PBEsol gives Sc2LaAlO6 in R3 a calculated band gap of 4.13 eV. PBE predicts that a sheet of TaRhSe4 has an ionization potential of 5.13 eV.